DFT results

PBE gives RuCoTiSi6 (Imm2) (remark: doubtful) a mean NN distance of 2.400 Å, a unit-cell parameter b of 6.883 Å, a unit-cell edge length c of 10.26 Å and a mean distance d_avg of the 8 nearest atoms from the Ti site of 2.672 Å.
PBEsol predicts that Ti2TaNbRu4 (P4/mmm) (+2.4% biaxial strain in the (001) plane, other dimensions held) has a mean NN distance of 2.696 Å, a shortest bond length from Ti to its first coordination sphere of 2.657 Å and a longest Ti bond length in the first coordination shell of 2.715 Å.
r²SCAN gives BaSrTi2O6 (P4/mmm) (on the lattice of BaSrHf2O6) a mean NN distance of 2.223 Å and a mean distance d_avg of the 6 nearest atoms from the Ti site of 2.067 Å.
r²SCAN predicts that KScSn2O6 (No. 38) (in the KScTi2O6 lattice) has a mean NN distance of 2.028 Å and a mean distance d_avg of the 4 nearest atoms from the Sn site of 1.942 Å.
PBEsol predicts that MgZnO2 (R-3m) (-2.25% uniaxial strain along [0001], other dimensions held) has a mean NN distance of 2.096 Å, a shortest bond length from O to its first coordination sphere of 2.086 Å and a longest O bond length in the first coordination shell of 2.125 Å.
PBEsol gives a 2D form of YCl3 a mean NN distance of 2.626 Å, a distance between the outermost atomic planes of 2.976 Å, a cell length a of 6.848 Å and a mean distance d_avg of the 6 nearest atoms from the Y site of 2.626 Å.
PBEsol predicts that CdAl4 (R-3m) (+2% uniaxial strain along [11-20], other dimensions held) has a mean NN distance of 2.851 Å, a shortest bond length from Al to its first coordination sphere of 2.829 Å and a longest Al bond length in the first coordination shell of 3.109 Å.
PBE gives Pt2NiCuAl4 (No. 38) (sheared by +3% between the [001] and [010] axes) a mean NN distance of 2.563 Å, a shortest bond length from Pt to its first coordination sphere of 2.597 Å and a longest Pt bond length in the first coordination shell of 3.087 Å.
r²SCAN predicts that ordered In0.75Al0.25N (No. 6) (+1.5% equibiaxial strain in (100), other strain components zero) has a mean NN distance of 2.040 Å, a shortest bond length from N to its first coordination sphere of 1.896 Å and a longest N bond length in the first coordination shell of 2.257 Å.
PBE gives BaCrO2 (No. 123) (in the SrCrO2 lattice) a mean NN distance of 2.152 Å and a mean distance d_avg of the 8 nearest atoms from the Ba site of 2.641 Å.
PBE predicts that ScZr3Si4 (No. 44) (+3% equibiaxial strain in (001), other strain components zero) has a mean NN distance of 2.641 Å, a shortest bond length from Sc to its first coordination sphere of 2.759 Å and a longest Sc bond length in the first coordination shell of 2.975 Å.
PBEsol predicts that WTi2 (No. 139) (+1.5% equibiaxial strain in (001), other strain components zero) has a mean NN distance of 2.711 Å, a shortest bond length from W to its first coordination sphere of 2.711 Å and a longest W bond length in the first coordination shell of 2.711 Å.